DFT (PBEsol) run on TaGe (111) (space group P2₁3) finished: surface formation energy = 2.2 J/m²
DFT (r2SCAN) run on Ti₆Ga₂N (202̄1) (space group P3̄m1) finished: surface formation energy = 1.9 J/m²
DFT (r2SCAN) run on Sr₃GeO₅ (100) (space group I4/mcm) finished: surface formation energy = 1.0 J/m²
r²SCAN+rVV10 run on Hg3In4S (space group R-3m), (01-12) surface finished: surface formation energy = 0.6 J/m²
DFT (r2SCAN) run on RaRhP (100) (space group P2₁3) finished: surface formation energy = 0.8 J/m²
DFT (r2SCAN) run on ThWB₄ (010) (space group Cmmm) finished: surface formation energy = 2.3 J/m²
DFT (r2SCAN) run on Li₂SnTeO₆ (102) (space group Pnn2) (remark: may be polar) finished: surface formation energy = 1.4 J/m²
r²SCAN+rVV10 run on CaZn2Te3 (space group Cc), (010) surface finished: surface formation energy = 0.4 J/m²
DFT (r2SCAN) run on Li5YS4 (space group Immm), (011) surface finished: surface formation energy = 0.3 J/m²
r²SCAN+rVV10 run on Sn₃Te₂Se (101̄1) (space group P3̄m1) finished: surface formation energy = 0.4 J/m²
DFT (r2SCAN) run on MgAg6Cd (space group Pmm2), (010) surface finished: surface formation energy = 0.9 J/m²
DFT (r2SCAN) run on AgCuAl2S4 (space group I-42m), (103) surface (remark: may be polar) finished: surface formation energy = 0.6 J/m²
DFT (r2SCAN) run on Zn2GeSe4 (space group I-4), (103) surface (remark: may be polar) finished: surface formation energy = 0.5 J/m²
DFT (r2SCAN) run on KI₃ (011) (space group Pnma) finished: surface formation energy = 0.1 J/m²
DFT (r2SCAN) run on BaSr₂Ti₂O₇ (101) (space group I4/mmm) finished: surface formation energy = 1.1 J/m²
DFT (r2SCAN) run on Cd₁₁In (111) (space group I4₁/amd) (remark: perhaps lowered by a distortion) finished: surface formation energy = 0.5 J/m²